compound & symmetry & method & result \\
\hline
Hf2SiN4 & Imma & PET-OMat-S (machine-learned potential) & shear modulus (Hill average) 90.27 GPa; Young's modulus (Hill average) 236.4 GPa; Poisson's ratio (Hill average) 0.309; longitudinal speed of sound in a polycrystal 6.059 km/s; transverse speed of sound in a polycrystal 3.182 km/s; elastic Debye temperature 466.2 K \\
CoNi$_{2}$Al & R3m & PET-OMat-S (machine-learned potential) & shear modulus (Hill average) 75.87 GPa; Young's modulus (Hill average) 197.1 GPa; elastic constant C11 274.9 GPa; elastic constant C12 114.7 GPa; elastic constant C13 87.05 GPa; elastic constant C33 344.7 GPa \\
Cd4SSeTe2 & Pm & Stillinger-Weber (force field) & shear modulus (Hill average) 25.26 GPa; Young's modulus (Hill average) 64.50 GPa; Poisson's ratio (Hill average) 0.277; longitudinal speed of sound in a polycrystal 3.803 km/s; transverse speed of sound in a polycrystal 2.113 km/s; elastic Debye temperature 225.7 K \\
Li$_{8}$SrCdB$_{4}$O$_{12}$ & P2/m & MACE-MPA-0 (machine-learned potential) & shear modulus (Hill average) 30.90 GPa; Young's modulus (Hill average) 81.21 GPa; Poisson's ratio (Hill average) 0.314; longitudinal speed of sound in a polycrystal 6.241 km/s; transverse speed of sound in a polycrystal 3.248 km/s; elastic Debye temperature 491.0 K \\